First-principles data

1. BaKrF8 (space group P422, no. 89), element: F: an NMR calculation (GIPAW in r2SCAN-L, calibrated on measured shifts) average ¹⁹F chemical shift 767 ppm
2. KGeNbO5 (space group P-1): r2SCAN+rVV10 D_calc 4.49 g/cm³, atomization energy per atom 5.70 eV per atom
3. Li5Te4I (space group I4/mmm): r2SCAN+rVV10, from the Fermi surface mean plasma energy ħω_p 3.54 eV
4. Li4Al3Ti3Nb5O25 (space group Cm, no. 8): r2SCAN, of the electrons alone, at long wavelengths linear birefringence 0.056, refractive index 2.152